amorphous phase of InGaZnO$_{4}$ (270 K/ps quench), O atom (bonded to 2 In and 1 Ga; 3.17 Å from the defect) at an O vacancy holding one H (charge +1; as H on metal; the missing O was bonded to 2 In and 2 Zn; nearest metals In at 1.9 Å, In at 2.4 Å, Zn at 2.8 Å, Zn at 2.8 Å and Zn at 3.0 Å) by LAK on r2SCAN geometries (remark: such values missed their lab check; a learned potential made the glass) → nuclear quadrupole coupling constant C_Q of ¹⁷O 5.43 MHz